Calculated properties

amorphous HfO2 with 6.7 OH per nm², Ti atom (bonded to 4 F, and to 2 O of the surface) of intact adsorbed TiF4, coverage 0.84 per nm² by HSE06 ΔSCF on r2SCAN+rVV10 geometries (remark: its lab check passed, but had no case like this; one small patch, and a learned potential made the glass; partly dissociated, with a bond stretched by over 18%; its calibration, in a metal, may not carry over; a bond of the surface opens; less sure, as electrons probably drifted into a level that the hole pulls down; less sure for a transition metal in a compound) -> Ti 2p3/2 binding energy (referenced to the vacuum level of the adsorbate-free surface, calibrated to one measured line) 464.23 eV
reaction CH3CH2OH* + Cl* → CH3CH2O* + HCl* on Ir(111) precovered with 7.8 Cl per nm², A = 1.03 nm² by rev-vdW-DF2 (remark: the barrier may be too high, as the path starts above the reactants' lowest state; the layer rearranges into a higher form than its reference, and a lower one may exist; the search may have missed a lower arrangement of the layer) -> O-H bond length in the transition state (breaking bond) 1.28 Å, transition-state H–Cl distance for the bond being formed 1.49 Å, absolute value of the transition-state imaginary frequency, frozen slab 367 cm^-1, net adsorbate charge at the transition state from Bader analysis -0.44 e, E_ZPE(TS) − E_ZPE(IS) -0.18 eV
amorphous multicomponent oxide with In, Ga and Zn cations in a mole ratio of 2:3:1, O atom (bonded to 1 In and 2 Ga; 2.77 Å from the defect) at interstitial H (charge +1; as a hydroxyl; nearest metals Ga at 2.4 Å, In at 2.5 Å, Ga at 2.5 Å, Ga at 2.8 Å and Ga at 3.0 Å) by DFT-r2SCAN (remark: such values missed their lab check; a learned potential made the glass; includes a lasting rearrangement of the glass) -> nuclear quadrupole coupling constant C_Q of ¹⁷O 5.48 MHz, asymmetry parameter of the nuclear quadrupole interaction 0.64
CH3OH* on p-cymene-precovered Ru(10-15) (0.6 cymene/nm²), 1.69 nm² cell, cymene: p-cymene by r2SCAN+rVV10//rev-vdW-DF2 (remark: the same calculation in rev-vdW-DF2 missed its lab check on clean surfaces; the search may have missed a lower arrangement of the layer) -> adsorption energy ΔE_ads (exothermic negative) -1.08 eV
α-cristobalite SiO2(101) surface with 4.9 single silanol groups per nm², band of the antisymmetric C-H stretch of CH2 bonded to C and O (3 modes per cell) at the reacting site after the step O-H* + Hf(OEt)4 → O-Hf(OEt)3* + EtOH, simulation cell of 1.6 nm² by rev-vdW-DF2 (remark: not checked against measurements; the product may have lower forms) -> IR band intensity per simulation cell (electric field along the surface normal) 3.7 km/mol
gas-phase reaction [Mo(NH2)4]2 → 2 Mo(NH2)4 by a collision-limit estimate on CCSD(T)//PBE0-D3(BJ) (remark: not checked against measurements; the program warned about an electronic state) -> log10 of the upper-bound first-order rate constant (s⁻¹) in the high-pressure limit at 200 °C -10.8, log10 of the upper-bound first-order rate constant (s⁻¹) in the high-pressure limit at 300 °C -5.4, log10 of the upper-bound first-order rate constant (s⁻¹) in the high-pressure limit at 400 °C -1.6
a-In-Hf-Zn-O (In:Hf:Zn = 3:1:2) containing an H_i defect, 3-site average, 2 Zn nearest neighbours, Fermi level at the conduction band minimum, against ½H2 by DFT-HSE06 (remark: a learned potential made the glass; not checked against measurements) -> formation energy in charge state -1 (hydride configurations only for charge -1) 0.67 eV
free monolayer of h-BN, recoil ejection of N from the surface, kick along the outward normal to the N atom, which has 3 N-B bonds to the surface and is outermost, 4.06 nm² cell at 0 K, one trajectory after a recoil of 20.66 eV by r2SCAN molecular dynamics -> mag. moment on the N (atomic spheres, 3.23 fs) 0.00 μB, mag. moment on the N (atomic spheres, 6.7 fs) 0.00 μB, mag. moment on the N (atomic spheres, 10.05 fs) 0.00 μB, mag. moment on the N (atomic spheres, 15.08 fs) 0.00 μB, mag. moment on the N (atomic spheres, 21.88 fs) 0.02 μB, mag. moment on the N (atomic spheres, 29.51 fs) 1.59 μB
gaseous W(CO)5(py), name: pentacarbonyl(pyridine)tungsten by ωB97M-V//ωB97X-D3(BJ) -> C-centred 2p character of the orbital holding the additional electron in the structurally relaxed anion 70 %, N-centred 2p character of the orbital holding the additional electron in the structurally relaxed anion 26 %, rms radius of the added electron's orbital at the anion equilibrium geometry 2.2 Å
elementary step AlH(CH3)2(ads) + CuCl(ads) → AlH(CH3)2Cl(ads) + Cu(ads) on θ-CuAl2(101) (Al/Cu termination) by harmonic transition-state theory on r2SCAN+rVV10//rev-vdW-DF2 (remark: the same calculation in rev-vdW-DF2 missed its lab check on barriers; further bonds break past the saddle) -> base-10 logarithm of the per-site forward rate constant in s⁻¹ at 200 °C and unit coverages 9.5, base-10 logarithm of the per-site forward rate constant in s⁻¹ at 300 °C and unit coverages 10.0, base-10 logarithm of the per-site forward rate constant in s⁻¹ at 400 °C and unit coverages 10.3
second intermediate in the aqueous cleavage of the Si-O bond of Si(OH)3-OSi(CH3)3 (a cluster model of a silylated oxide or low-k film) by H3PO4, 3 further explicit waters, etchant at 1 mol/L, associative path; at this point: adduct by ωB97M-V/SMD//B3LYP-D4 -> Wiberg bond index of the Si–O bond to the leaving group 0.72, q_IAO(central Si) 1.88 e, intrinsic atomic orbital (IAO) charge of the departing oxygen -1.01 e
tetragonal (P42/nmc) ZrO2 with Ge on 6.25% of the cation sites and Ti on 6.25% of the cation sites, stress-free, one quasi-random Zr28Ge2Ti2O64 cell by DFT (LDA) (remark: not checked against measurements) -> one third of the trace of the optical dielectric tensor 5.63
Si-terminated TiSi(210) slab with SiH3SiHSiH3 adsorbed (bulk axes b < c < a) by optB88-vdW//rev-vdW-DF2 (remark: the same calculation in rev-vdW-DF2 missed its lab check; an adsorbate has partly split) -> ΔE_f [SiH4(g)/H2(g) reference] -2.10 eV
bare W(110), band of the rock of CH2 bonded to C and S (mixed with the rock of CH3 bonded to C; one mode per cell) at the reacting site after the step EtSH → SEt* + H* (EtSH dissociates at a bond to H), 1.1 nm² cell by DFT-PBEsol (remark: such values missed their lab check in r2SCAN+rVV10; the product may have lower forms) -> harm. freq. 730 cm^-1
bare wurtzite ZnO(10-10) surface, surface Zn atom (bonded to 3 O, and to Cl of the adsorbate; level with the adsorbate-free surface's top heavy atom; one of 3 alike) beside the adsorbed product of the step SiCl3* → SiCl2* + Cl* (earlier: Si2Cl6 dissociates at its bond to SiCl3; SiCl3 = trichlorosilyl), adsorbed at an areal density of 0.75/nm² by PBEsol ΔSCF on r2SCAN+rVV10 geometries (remark: its lab check passed, but had no case like this; the product may have lower forms) -> Zn 2p3/2 BE shift from the substrate signal 0.25 eV
rutile SnO2 (P42/mnm), Zn on Sn's site next to a vacancy of O, in its lowest form at each charge by DFT-HSE06 (remark: the supercell may bias an open shell's anisotropy; a charge isn't stable at this strain; not checked against measurements) -> (+1/0) charge transition level above the VBM at -2% biaxial strain in the (001) plane 0.653 eV